Computed values

formula  space group  case  method  mean distance to the nearest neighbour [Å]  mean distance from the Au site to its 6 nearest neighbours [Å]
ScAuTe2 (scandium gold telluride)  R-3m  same cell size and shape as ScInTe2  r²SCAN  3.102  3.254